First-principles data

trigonal ScAl2Si2(0001) (space group P-3m1, no. 164), thickness t = 12.3 Å | HSE | calculated band gap 0.0 eV
triclinic Pd7Cu4In (space group P-1, no. 2), Pd(Cu)^× defect (next to 3 Cu and 9 Pd), cell size N_atoms = 24 | r²SCAN | mean radial displacement of the defect's first coordination shell (positive outward) 0.028 Å | maximum host-atom displacement 0.064 Å
ordered Sn0.5Ge0.5Se2, Sb(Sn) defect in a sheet, 1 in every 4 substituted | PET-OMat-S (machine-learned potential) | substitution energy 0.6 eV
trigonal SrInAlGe2(11-20) (space group P3m1, no. 156), thickness t = 4.4 Å | r²SCAN | average nearest-neighbor distance 2.686 Å | height difference between the highest and lowest nuclei in the film 2.741 Å | minimum distance between any two atoms 2.536 Å
monoclinic ordered W0.5Mo0.5STe (space group Pm, no. 6), Sb(Te) defect (site 2 of 4), 1 in every 8 substituted | HSE | calculated width of the largest electronic gap close to E_F 0.351 eV | calculated gap between the highest occupied and lowest unoccupied levels 0.000 eV
orthorhombic In3Al3As4Sb2 (space group C222, no. 21), V(In)^× defect (next to 2 As and 2 Sb), cell size N_atoms = 24 | HSE | calculated width of the largest electronic gap close to E_F 0.754 eV | calculated gap between the highest occupied and lowest unoccupied levels 0.000 eV
Ga7P3As2Sb2 (space group Cm), neutral Ga vacancy (next to 4 Sb), 42-atom cell, from the pure elements | r²SCAN | defect formation enthalpy ΔH_f 1.1 eV
rhombohedral BaAgZn2(11-20) (space group R-3m, no. 166), thickness t = 9.0 Å | GGA-PBEsol | workfunction 3.1 eV